With r2SCAN, we obtain for interstitial Cl in amorphous In-Zn oxide (In:Zn = 2:1) (charge -1, as a chloride ion, with Cl bonded to Zn at 2.61 Å, In at 2.69 Å, In at 2.91 Å) (remark: a learned potential made the glass) a highest local vibrational mode frequency of the defect (harmonic, frozen host) of 218 1/cm and a Bader effective charge of that Cl of -0.71 e.
With B2GP-PLYP-D3(BJ)//ωB97X-D3(BJ), we obtain for the gas-phase dissociative electron attachment e⁻ + CH3CO → CMe⁻ + O (parent molecule: acetyl radical) (remark: not checked against measurements) a thermochemical reaction threshold ΔE(0 K) of 7.33 eV.